## CrIrRh6 (space group No. 123)
DFT-r2SCAN results
slope of ln(magnetic moment) vs. ln(volume): 1.89
bulk modulus −V(∂P/∂V): 266 GPa

## ordered Hf0.5Zr0.5Co (space group No. 123)
DFT-r2SCAN results
magnetisation μ0M: 0.35 T
spin polarization at the Fermi level: 56 %